First-principles data

DFT (PBEsol) run on Ti-Co-Al compound TiCo6Al5 (space group Cmmm, no. 65) (remark: without LO-TO splitting) finished: highest-frequency Γ mode without LO–TO splitting = 402 1/cm
HSE06 hybrid DFT run on KNCO(11-20) surface (space group R3m, no. 160), t_film = 8.3 Å finished: CBM depth below vacuum = 1.09 eV
r²SCAN+D3(BJ) run on shcherbinaite (V2O5), (100) face, t_film = 8.8 Å finished: surface energy per unit area = 0.91 J m-2
BEEF-vdW run on Ca-Sc-Au compound CaScAu4 (space group P4/mmm, no. 123), lithium atom occupying a gold lattice site (Li_{Au}) (next to 5 Au, 4 Ca and 1 Sc), substituted fraction x = 1/16 finished: substitution energy E_sub = 0.40 eV